Computed values

| Compound | Case | Functional | Remark | Relative enthalpy ΔH at 298 K (isolated reactants taken as zero) [kJ mol⁻¹] |
|---|---|---|---|---|
| product complex of the gas-phase protolysis WCl6 + (CH3)3CNH2 → W((CH3)3CNH)Cl5 + HCl | spin singlet | r2SCAN-D4//ωB97X-D3(BJ) | not checked against measurements | 20.1 |
| an intermediate of the gas-phase oxidative addition NbCp(CO)3 + CH4 → NbH(CH3)Cp(CO)3 | singlet, with both the old and the new bonds, off the path | PBE0-D3(BJ)//ωB97X-D3(BJ) | not checked against measurements | -38.5 |
| post-reaction complex of the ligand exchange VCl4 + AlH(CH3)2 → VHCl3 + Al(CH3)2Cl in the gas phase | in the doublet electronic state | ωB97M-V//ωB97X-D3(BJ) | not checked against measurements | -136.6 |
| post-reaction complex of the ligand exchange WO2Cl2 + In(CH3)3 → WO2(CH3)Cl + In(CH3)2Cl in the gas phase | spin singlet | r2SCAN-D4//ωB97X-D3(BJ) | not checked against measurements | -123.9 |
| association complex formed by InH2F and AlH3 in the gas phase before they exchange ligands to yield InH3 and AlH2F | spin singlet | r2SCAN-D4//ωB97X-D3(BJ) | not checked against measurements | -101.9 |
| intermediate minimum on the potential energy surface for the gas-phase ligand exchange MoF5 + AlI3 → MoF4I + AlFI2 | doublet intermediate bearing both the old and the new bond | PW6B95-D3(BJ)//ωB97X-D3(BJ) | not checked against measurements | -141.6 |
| reactant complex of the gas-phase ligand exchange Ru(EtCp)(dmpd) + AlCl3 → Ru(EtCp)Cl + Al(dmpd)Cl2 | singlet; dmpd: 2,4-dimethylpentadienyl | ωB97M-V//ωB97X-D3(BJ) | not checked against measurements | -134.0 |
| an intermediate of the gas-phase ligand exchange HfI4 + TiCl4 → HfClI3 + TiCl3I | singlet, with both the old and the new bonds | PW6B95-D3(BJ)//ωB97X-D3(BJ) | not checked against measurements | -14.6 |